Relaxed structures from a DFT study of Zn2SnO4 (P4122) with Hf on 25% of the Sn sites (3.1×10²¹ cm⁻³); periodic array of neutral dopants, at the undoped r2SCAN lattice

They can include metastable forms, forms that only their symmetry keeps from distorting, and reference structures, such as a clean host or a free molecule. Many lattices were held, and may come from another functional.

A doped cell (1 Hf, 16 O, 3 Sn and 8 Zn atoms), relaxed in r2SCAN on the undoped crystal's lattice:
28
Lattice="6.133 0 0 0 6.133 0 0 0 8.6148" pbc="T T T"
O 4.576 0.035 0.033
Zn 0 1.402 0
Hf 3.066 1.356 0
O 4.553 2.924 0.09
Zn 1.531 4.534 1.073
O 3.185 1.594 2.065
O 6.062 1.567 2.095
Sn 4.685 3.073 2.15
Zn 4.765 0.001 2.16
O 3.201 4.573 2.233
O 6.069 4.565 2.22
Zn 1.554 1.562 3.236
O 4.552 3.209 4.223
Zn 0 4.744 4.307
Sn 3.066 4.709 4.307
O 4.571 6.079 4.252
O 1.581 3.209 4.391
O 1.562 6.079 4.362
Zn 4.579 1.562 5.379
O 0.064 4.565 6.394
O 2.932 4.573 6.381
Zn 1.368 0.001 6.455
O 0.071 1.567 6.519
O 2.948 1.594 6.549
Sn 1.448 3.073 6.465
Zn 4.602 4.534 7.542
O 1.58 2.924 8.525
O 1.557 0.035 8.582
